According to r2SCAN on r2SCAN+rVV10 geometries, a Si atom (in C4H12NSi; bonded to 2 H and N, and to O of the surface) of the adsorbed product of the step O-H* + SiH2(NEt2)2 → O-SiH2(NEt2)* + HNEt2 on silanol-terminated SiO2 (α-cristobalite, (101) face) with 4.9 single ≡Si–OH sites per nm² (θ = 0.61 nm⁻²) (remark: the product may have lower forms) has a ground-state QTAIM charge of Si of 2.90 e, an atoms-in-molecules (AIM) charge on Si with the core vacancy present and its charge counted of 2.53 e and an adsorbate Bader electron gain in the core-hole state (overstates charge transfer) of 0.23.

According to r2SCAN on r2SCAN+rVV10 geometries, a surface Si atom (bonded to H and 3 N; 0.1 Å below the surface's top heavy atom; one of 9 alike) of β-Si3N4(0001) with 6.0 Si-H and 6.0 NH per nm² has a ground-state QTAIM charge of Si of 2.99 e and an atoms-in-molecules (AIM) charge on Si with the core vacancy present and its charge counted of 2.79 e.

At the r2SCAN on r2SCAN+rVV10 geometries level, a surface Si atom (bonded to 3 Si, and to Nb of the adsorbate; 0.3 Å below the adsorbate-free surface's top heavy atom; one of 2 alike) beside reacted NbCl5 (split into Cl2Nb (on Si) and 3 × Cl (on Si)) on bare Si(100) p(2×2) surface with tilted dimers (θ = 0.85 nm⁻²) (remark: other products may be lower) shows a ground-state QTAIM charge of Si of -0.19 e, an atoms-in-molecules (AIM) charge on Si with the core vacancy present and its charge counted of -1.26 e and a max–min spread in initial-state Si 2p3/2 chemical shifts among like atoms of 0.15 eV.

At the r2SCAN level, a vacancy on the C sublattice in 4H-carborundum (space group P63mc, hexagonal) (4H polytype, charge -2, on the C site with 4 Si at 1.89 Å, atom: Si with 3 C at 2.14 to 2.16 Å and 3 Si at 2.46 to 2.47 Å, 1.2 Å from the defect) (remark: the vacancy's electrons may be shared out unevenly) shows a Si Bader charge q (ground state) of 1.74 e and a shift in the QTAIM atomic charge of Si from its value in the defect-free crystal of -0.99 e.

According to r2SCAN on r2SCAN+rVV10 geometries, a surface Si atom (bonded to 4 Ni and Si, and to O of the adsorbate; 0.1 Å above the adsorbate-free surface's top heavy atom) beside reacted SOCl2 (split into OS (on Ni and Si) and 2 × Cl (on Si)) on clean (010) face of orthorhombic NiSi (Pnma, shortest axis b) (θ = 0.89 nm⁻²) (remark: the thin slab distorts; the surface is metastable, as it has a lower form; other products may be lower) has a ground-state QTAIM charge of Si of 1.04 e and an atoms-in-molecules (AIM) charge on Si with the core vacancy present and its charge counted of 0.40 e.